Calculations on an O atom (neighbours Zn at 2.09 Å (which has 4 O), In at 2.11 Å (5 O), In at 2.19 Å (6 O), In at 2.22 Å (5 O); 2.65 Å from the defect) at an O vacancy (charge 0; the missing O was bonded to 2 In and 1 Ga; nearest metals Ga at 1.7 Å, In at 2.0 Å, In at 2.5 Å, Zn at 2.9 Å and In at 3.0 Å) in InGaZnO$_4$ quenched into the amorphous state at 270 K ps⁻¹ (broadening = 1 eV, energy calibrated to expt. ZnO peak) with r2SCAN with half a core hole (remark: such values missed their lab check; a learned potential made the glass) yield a leading-edge position of the O K-edge XAS at σ$_{abs}$ = 0.25 Mb of 530.98 eV, a center of gravity of the O K-edge absorption from 528 to 548 eV of 538.15 eV, a location of the 1st of 3 maxima in the O K-edge absorption cross-section of 533.7 eV, a position of the 2nd of 3 oxygen K-edge absorption peaks of 535.5 eV and an O K-edge XANES peak position (peak 3 of 3) of 539.8 eV.
Calculations on N on O's site in rhombohedral LaAlO3 (R-3c) (net spin 0 μB at charge +3 and 1 μB at charge +2, in a metastable form at charge +3) with HSE06 (remark: a lower electronic state was found; one charge is never the lowest (negative U); from an extrapolated curve; such values missed their lab check) yield an energy released on relaxing charge state +2 from the equilibrium geometry of charge state +3 to its own of 5.29 eV.